BaInTeO6 (P312, #149), neutral oxygen vacancy defect, 27-atom cell, from the pure elements
functional: MACE-MPA-0 (machine-learned potential)
E_f: -0.79 eV

PdAu3Al (C2/m, #12), (110) facet, 11.4 Å film
functional: BEEF-vdW
remark: doubtful: it includes the strain energy of another functional's geometry
surface energy γ: 1.06 J m⁻²

Cd2Hg3S3Se2 (Imm2, #44)
functional: r2SCAN+D3(BJ)-ATM
V/N: 26.8 A^3/atom

Sc5ZrAu4 (P4/mmm, #123)
functional: SevenNet-l3i5 (machine-learned potential)
E_form: -0.65 eV/atom

Cs2LiPO4 (Cmc21, #36), lithium-site platinum, 1 in 4
functional: r2SCAN+D3(BJ)-ATM
calculated largest spacing between adjacent energy levels near the Fermi level: 3.050 eV
calculated occupied-unoccupied gap: 1.010 eV

MgScGa (Pnma, #62), (001) facet, 16.6 Å film
functional: DFT (LDA)
work function: 4.05 eV

TiSn3S6Se2 (P3m1, #156), neutral selenium vacancy defect (site 1 of 2), 36-atom cell, from the pure elements
functional: r2SCAN+D3(BJ)-ATM
E_f: 1.49 eV

La3In4Ge (I4/mcm), Sb substituting for Ge, 1 in 4
functional: r2SCAN+SOC
near-Fermi-level density of states (DOS, window half-width ≈ 0.4 eV): 0.602 states/eV per atom

CaNi2In2 (C2/m, #12), (110) facet, 11.1 Å film
functional: DFT (r2SCAN)
surface energy γ: 1.08 J m⁻²

Ta2VN3 (P-6m2), F substituting for N (next to 6 Ta), 1 in 12
functional: DFT (PBEsol)
near-Fermi-level density of states (DOS, window half-width ≈ 0.4 eV): 0.298 states/eV per atom

Fr3Bi (Fm-3m, #225), (110) facet, 13.3 Å film
functional: BEEF-vdW
remark: doubtful
near-Fermi-level density of states (DOS, window half-width ≈ 0.2 eV): 0.897 states/eV per atom

TaMo2S3Se3 (Cm), sheet, 1 layer
functional: DFT (LDA)
near-Fermi-level density of states (DOS, window half-width ≈ 0.2 eV): 0.390 states/eV per atom